Computed values

With HSE06 hybrid DFT, we obtain for ordered SnAs0.5P0.5 (Amm2, No. 38) a calculated E_g of 0.00 eV. Calculations on ordered Ba0.5Ca0.5Se (P6_3/mmc, No. 194) with HSE06 hybrid DFT yield a calculated lowest direct bandgap of 3.36 eV and a calculated E_g (with SOC) of 2.56 eV. Calculations on Al2 Li3 O6 V1 (C2/m, No. 12) with r2SCAN+U yield a volume of 8.4 Å³ per atom. With r2SCAN meta-GGA, we obtain for Au2 Ga3 Mg3 (Cmcm, No. 63) an imaginary part of the interband dielectric function at 0.5 eV of 130, an imaginary part of the interband dielectric function at 0.75 eV of 65, an imaginary part of the interband dielectric function at 1 eV of 42, an imaginary part of the interband dielectric function at 1.25 eV of 32, an imaginary part of the interband dielectric function at 1.5 eV of 28 and an imaginary part of the interband dielectric function at 2 eV of 18. With r2SCAN+U shifted to the HSE06 gap, we obtain for F7 Sr2 V1 (P2_1/c, No. 14) a refractive index n for 589 nm light polarised at 38° to the c axis of 1.54, a RI at 589 nm (along b) of 1.54 and a refractive index for 589 nm light polarised at an angle of 38° to the a-axis of 1.55. Calculations on B1 Hf4 Se5 (C2/m, No. 12) with r2SCAN meta-GGA yield a width of the hyperbolic region of 0.15 eV and an average interband dielectric loss factor ε″ over the 800–2500 nm band of 3.1. Calculations on Sc3 Zn1 (P6_3/mmc, No. 194) with r2SCAN meta-GGA yield a shortest Sc–Sc distance of 3.02 angstrom and a Sc–Zn nearest-neighbor distance of 3.07 angstrom. Calculations on K2ZrAs2 (Ibam) with r2SCAN+rVV10 yield a heat of formation of -0.84 eV atom⁻¹. With r2SCAN shifted to the HSE06 gap, we obtain for K2 O7 Pu2 (C2/c, No. 15) a RI at 589 nm (along b) of 2.66, a refractive index n for 589 nm light polarised at 56° to the c axis of 2.75 and a refractive index for 589 nm light polarised at an angle of 21° to the a-axis of 3.29. With r2SCAN+rVV10, we obtain for Cr1 Se4 Te1 (P2/m, No. 10) a rigidity modulus of 21.0 GPa, a Young modulus of 52.7 GPa, a transverse contraction ratio of 0.25, a D_calc of 5.73 g/cc, a hydrostatic bulk modulus of 26.4 GPa and a universal anisotropy index A^U of 4.2. With r2SCAN meta-GGA, we obtain for Gd1 Li1 Pt4 (F-43m, No. 216) a volume of 17.8 Å³ per atom. With r2SCAN meta-GGA, we obtain for Ag6 Ga2 Sn1 (C2/c, No. 15) an EFG tensor eigenvalue V_zz for Ga of 6.09 ×10²¹ V/m², a Ga-site field-gradient asymmetry parameter of 0.94, an unsigned quadrupole coupling constant (QCC) of Ga of 25.2 MHz, a highest NQR transition frequency for Ga of 14.3 MHz, an EFG tensor eigenvalue V_zz for Sn of -9.48 ×10²¹ V/m² and a Sn-site field-gradient asymmetry parameter of 0.87. Calculations on BaAg4In4 (P42/nmc) with r2SCAN meta-GGA yield an imaginary part of the interband dielectric function at 0.5 eV of 118, an imaginary part of the interband dielectric function at 0.75 eV of 45, an imaginary part of the interband dielectric function at 1 eV of 34, an imaginary part of the interband dielectric function at 1.25 eV of 31, an imaginary part of the interband dielectric function at 1.5 eV of 25 and an imaginary part of the interband dielectric function at 2 eV of 19. Calculations on ordered Cs2Te0.8Se0.2 (I4/m, No. 87) with r2SCAN+rVV10 yield an electron effective mass m* of 0.34 m0. With r2SCAN meta-GGA, we obtain for Pt1 Sn3 Ti12 (Pmmm, No. 47) an average Bader charge of Ti of 0.68 e, an average Bader charge of Pt of -2.85 e and an average Bader charge of Sn of -1.79 e. With r2SCAN meta-GGA, we obtain for Cr1 Ge1 O6 Pt1 (P4_2nm, No. 102) a conduction-band density-of-states effective mass of 9.5 m0, a conduction-band effective DOS at room temperature of 7.3e+20 cm⁻³, an energy distance to the next-lowest conduction band with the same spin orientation of 0.00 eV, an energy separation to the opposite-spin conduction band minimum of 1.18 eV, an effective hole mass of 1.4 m0 and a DOS effective mass m*_DOS (holes) of 2.3 m0.